Computed values

r2SCAN+D4 run on VNb2TeSe8 (space group P2_1/m) finished: maximum local moment m_max = 1.27 μB, net magnetization = 0.00 T, modulus of the electron spin polarization P(EF) = 0.00 %, energy of the lowest non-ferromagnetic order relative to the ferromagnetic state = -14 meV per magnetic atom